First-principles data

We ran PBEsol+DMFT on tetragonal ordered CuS0.5Te0.5 (space group P-4m2) (+2.4% equibiaxial strain in (100)) and found that its largest lasting moment of a d shell in the paramagnet is 0.016 μB, its largest instantaneous moment of a d shell is 0.427 μB and its mass enhancement of the quasiparticles is 1.010.
When InAl2BSb4 (space group R3m) is calculated with HSE06 hybrid DFT, the theoretical band gap is 0.00 eV.
We ran DFT-LDA on Nb2Rh4ZnHg (space group Cmmm) and found that its density of states within about 0.4 eV of the Fermi level is 0.443 states/eV per atom.
When tetragonal PbCd4SeTe4 (space group I4/mmm) is calculated with PET-MAD-S 1.6 (machine-learned potential), the volume is 28.4 Å³/atom.
We ran r2SCAN meta-GGA on Ba2SrO3 (space group P-3m1) and found that its volume is 19.9 Å³/atom.
We ran HSE06 hybrid DFT on cubic NiLi7 (space group Fm-3m) and found that its volume is 16.3 Å³/atom.
We ran DFT-LDA on cubic Hf2LiGa (space group Fm-3m) and found that its volume is 16.9 Å³/atom.
We ran rVV10 on monoclinic ScSb3Se3Te3 (space group Pm) and found that its volume is 30.5 Å³/atom.
We ran DFT (PBEsol) on trigonal CoNiCuAl2 (space group P3m1) (sheared by +1.5% between the [0001] and [1-100] axes) (remark: without LO-TO splitting) and found that its highest zone-center phonon frequency is 409 cm-1.
When cubic AlB3N4 (space group P-43m) (+1.5% uniaxial deformation along [111]) is calculated with r2SCAN meta-GGA, the lattice constant a is 3.837 Å, the density is 3.393 g/cm³, the mean distance to the nearest neighbour is 1.638 Å, the shortest distance from N to its first shell of neighbours is 1.618 Å, the longest distance from N to its first shell of neighbours is 1.787 Å and the mean transverse strain is -0.209 %.
We ran r2SCAN meta-GGA on rhombohedral RbCrS2 (space group R3m) (+1% equibiaxial strain in (10-10)) (remark: without LO-TO splitting) and found that its highest zone-center phonon frequency is 329 cm-1.
We ran DFT (PBEsol) on rhombohedral ordered PbS0.8Se0.2 (space group R3m) (same cell size and shape as Hg5S4Se) (remark: doubtful: the gap is so narrow that the bands may be crossed or inverted) and found that its theoretical band gap is 0.08 eV.
When monoclinic Sr2PdPtSb2 (space group Pc) is calculated with DFT (PBEsol), the elastic Debye temperature is 209.8 K.
When tetragonal AgMgSn (space group I4mm) (same cell size and shape as AgInSn) is calculated with BEEF-vdW, the density of states within about 0.2 eV of the Fermi level is 0.417 states/eV per atom.
When CaCu (space group R-3m) is calculated with rSCAN, the density of states within about 0.2 eV of the Fermi level is 0.560 states/eV per atom.
When L12 TaRh3 (space group Pm-3m) (-2.4% uniaxial strain along [110]) is calculated with PBEsol+DMFT, the largest lasting moment of a d shell in the paramagnet is 0.058 μB, the largest instantaneous moment of a d shell is 1.262 μB and the mass enhancement of the quasiparticles is 1.129.
We ran DFT-LDA on Heusler TiNi2Ga and found that its lowest optical phonon at the zone centre (negative if imaginary) is 122.8 cm⁻¹.
When orthorhombic YSc4InN6 (space group Pmmm) is calculated with LAK, the hole mass (harmonic mean over directions) is 0.439 m_e.
When tetragonal YTa2Ru3 (space group P4/mmm) is calculated with LAK, the density of states within about 0.2 eV of the Fermi level is 0.693 states/eV per atom.
We ran r2SCAN meta-GGA on CdLa2N2 (space group I4/mmm) and found that its density is 7.044 g/cm³ and its lattice constant a is 3.714 Å.
We ran r2SCAN meta-GGA on rhombohedral V2RhC (space group R3m) and found that its lattice constant a is 2.854 Å, its lattice constant c is 19.33 Å, its density is 7.918 g/cm³ and its mean distance to the nearest neighbour is 2.159 Å.
We ran DFT-LDA on monoclinic Hf2IClBr4 (space group Pm) and found that its density of states within about 0.2 eV of the Fermi level is 0.465 states/eV per atom.
When orthorhombic HfW2N (space group Cmmm) is calculated with MS2, the theoretical band gap is 0.00 eV.
We ran r2SCAN+D3(BJ) on rhombohedral MgAl2SiO6 (space group R-3) and found that its formation energy is -3.07 eV/atom.
When ScPd2Cu (space group I4/mmm) is calculated with WC, the density of states within about 0.2 eV of the Fermi level is 0.318 states/eV per atom and the mean Fermi velocity is 6.444 10⁵ m/s.
When chalcopyrite BeGeN2 is calculated with DFT (PBEsol), the lowest optical phonon at the zone centre (negative if imaginary) is 256.0 cm⁻¹, the mean electronic relative permittivity is 5.319, the mean lattice thermal conductivity at 300 K is 75.26 W/(m K), the lattice thermal conductivity across the c axis at 300 K is 71.39 W/(m K), the lattice thermal conductivity along the c axis at 300 K is 82.98 W/(m K) and the mean lattice thermal conductivity at 300 K with a single isotope of each element is 92.85 W/(m K).
We ran DFT-LDA on Ir2Si (space group Fm-3m) and found that its formation energy is -0.46 eV/atom.
When orthorhombic CdSnPAs (space group I2_12_12_1) (-1% equibiaxial strain in (100)) is calculated with HISS, the theoretical band gap is 1.18 eV.
We ran DFT (PBEsol) on monoclinic Sc3SeS (space group P2/m) and found that its bulk modulus is 82 GPa.
We ran DFT (PBEsol) on monoclinic Ga4SiO8 (space group C2/m) (+3% equibiaxial strain in (001)) and found that its theoretical band gap is 2.18 eV.
When rhombohedral SnPb4Se2Te3 (space group R3m) is calculated with HSE06 hybrid DFT, the volume is 31.9 Å³/atom.
We ran vdW-DF3-opt1 on tetragonal BaMgAsBr (space group P4/nmm) (+2% equibiaxial strain in (110)) (remark: without LO-TO splitting) and found that its highest zone-center phonon frequency is 261 cm-1.